crystal, functional, remark, activation energy (Ea) relative to the adsorbed reactant state [eV]
*Ti(C2H4)Br3 → *TiBr3 + *C2H4 on the Al-terminated (110) facet of Al3Ti, r2SCAN+rVV10//rev-vdW-DF2, the same calculation in rev-vdW-DF2 missed its lab check; may include the slab's own magnetism, 0.54